When ordered Si1.5Ge0.5C [P3m1, #156] (20 GPa) is calculated with PBEsol, the near-Fermi-level density of states (DOS, window half-width ≈ 0.4 eV) is 0.164 states/eV per atom.

When ordered K0.5Li0.5TaO3 [R32, #155] is calculated with PBEsol, the E_form is -2.71 eV/atom.

When gallium scandium nitride (Ga5ScN6) [R3, #146] is calculated with r2SCAN, the electron band mass is 0.22 m_0.

We ran PBE on manganese sulfide (MnS) [Fm-3m, #225] (2 GPa) and found that its net magnetization is 2.20 μ_B/atom.

We ran PBE on ZrSi5N8 [Pm, #6] and found that its ρ_calc is 3.491 g/cm3, its ⟨d_NN⟩ is 1.761 angstrom, its unit-cell parameter a is 7.829 angstrom, its length of lattice vector b is 3.004 angstrom, its c-axis lattice parameter is 7.881 angstrom and its ∠(a, c) of the conventional cell is 118.1 deg.

When strontium platinum sulfide (Sr3Pt2S7) [C2/m, #12] (1 GPa) is calculated with r2SCAN+rVV10, the volume is 21.7 Å3/atom.

When tantalum vanadium oxide (TaVO4) [Cmmm, #65] is calculated with PBE, the net magnetization is 0.33 μ_B/atom.

When Sn2S3Se [P3m1] is calculated with PBE, the electron band mass is 0.35 m_0.